Calculated properties

2H-MoTe2, Gd incorporated on the Mo sublattice (Gd(Mo)) | DD-RSH-CAM | distance from the Gd atom to its nearest neighbour, Te (charge 0): 2.95 Å | displacement of the Gd atom from the lattice site (charge 0): 0.02 Å | distance from the Gd atom to its nearest neighbour, Te (charge -1): 2.94 Å | displacement of the Gd atom from the lattice site (charge -1): 0.05 Å | distance from the Gd atom to its nearest neighbour, Te (charge -2): 2.93 Å | displacement of the Gd atom from the lattice site (charge -2): 0.01 Å